## epsilon-NTa in P6̄2m, (0001) plane strained biaxially by -1.5%
GGA-PBEsol results
lattice parameter a: 5.105 Å
c lattice constant: 2.922 Å
theoretical density: 14.73 g/cm^3
mean nearest-neighbour distance: 2.061 Å
minimum first-shell distance around N: 2.020 Å
maximum distance from N to its first-shell neighbors: 2.142 Å
observed: unstrained NTa (ε, hexagonal, P-62m): a = 5.191, c = 2.906 Å, density = 14.3 g/cm³